Calculated properties

La9Al3O2 in P-3m1 was studied in r2SCAN meta-GGA, where its real part of the dielectric constant at a wavelength of 633 nm equals -9.3 and its Im(ε) at 633 nm equals 20. Within r2SCAN meta-GGA, the Sr-Mg-Zn-Al compound SrMgZn2Al2 in No. 164 is found to have a real part of the dielectric constant at a wavelength of 633 nm of -4.7 and an Im(ε) at 633 nm of 35.